According to vdW-DF-cx, SrMgGe4 (space group P6/mmm) has a ΔE_f of -0.29 eV atom⁻¹.
At the RPA@r2SCAN level, Pt4GeSi (space group P4/mmm) shows a ΔE_f of -0.52 eV atom⁻¹.
At the vdW-DF-cx level, Ni4Rh (space group I4/m) (remark: doubtful: it includes the strain energy of another functional's geometry) shows a ΔE_f of 0.02 eV atom⁻¹.
According to PBEsol, Ga2MnNi5 (space group I4/mmm) (remark: not the ground state) has a ΔE_f of -0.23 eV atom⁻¹.
According to r2SCAN+rVV10, B4In3N4P3 (space group R3m) has a ΔE_f of 0.05 eV atom⁻¹.
Measurements on AuCu3 (Pm-3m) find a formation enthalpy of -26.8 kJ/mol, or -0.0694 eV/atom (L12). At the r2SCAN-L level, L12 AuCu3 shows a ΔE_f of -0.02 eV atom⁻¹.
According to r2SCAN+SOC, As3MoPW (space group Cm) (remark: doubtful: it includes the strain energy of another functional's geometry) has a ΔE_f of -0.23 eV atom⁻¹.
At the MS2 level, CuS3SnY (space group P2_1/m) (remark: doubtful: it includes the strain energy of another functional's geometry) shows a ΔE_f of -1.13 eV atom⁻¹.